Computed values

O₈Si₃Zr (No. 143), under 1.5 GPa
functional: PBEsol
calculated smallest direct gap: 5.304 eV

IMgPZn (No. 156)
functional: PBE+D3
volume: 28 Å³ per atom

AlInN₅Sc₃ (No. 8)
functional: PBEsol
hole mass (harmonic mean over directions): 0.574 m_e
shear modulus (Hill average): 139.2 GPa
Young's modulus (Hill average): 341.6 GPa
Poisson's ratio (Hill average): 0.227
longitudinal speed of sound in a polycrystal: 8.637 km/s

CuCoAl2 (Fm-3m)
functional: PBE
elastic constant C44: 109.5 GPa
Drude plasma energy (mean over directions): 6.099 eV
resistivity times mean free path, ρλ (mean over directions): 8.017 10⁻¹⁶ Ω m²
Poisson's ratio (Hill average): 0.311
longitudinal speed of sound in a polycrystal: 6.284 km/s
transverse speed of sound in a polycrystal: 3.288 km/s

ordered AlP₀.₆Sb₀.₄ (No. 160)
functional: PBEsol
remark: doubtful: the gap is so narrow that the bands may be inverted
hole mass (harmonic mean over directions): 0.249 m_e

rhombohedral CsGeBr3 (R3m), +2.25% shear strain between [0001] and [11-20]
functional: PBEsol
remark: doubtful: the result may have an error that comes from the set-up or the analysis
mean electron effective mass: 0.13 electron masses

Th₃Tl₅ (No. 63), +1% equibiaxial strain in (001)
functional: r2SCAN
volume: 29 Å³ per atom

MoSe₄V (No. 65)
functional: r²SCAN+rVV10
density of states within about 0.2 eV of the Fermi level: 0.699 states/eV per atom
spin polarisation near the Fermi level: 16.95 %
largest spin moment on one atom: 1.376 μB

Al₂LiPd (No. 225)
functional: PBEsol
remark: without LO-TO splitting
highest zone-center phonon frequency: 434 cm⁻¹

NbSTe₂Y₂ (No. 164), lattice fixed to that of Y₂SbTe₂S
functional: r2SCAN
calculated band gap: 0.0 eV

SiSn (Imm2)
functional: PBE
volume: 28 Å³ per atom

ordered RuCl₁.₅Br₁.₅ (No. 38), +0.8% equibiaxial strain in (001)
functional: r²SCAN+rVV10
density of states within about 0.2 eV of the Fermi level: 0.734 states/eV per atom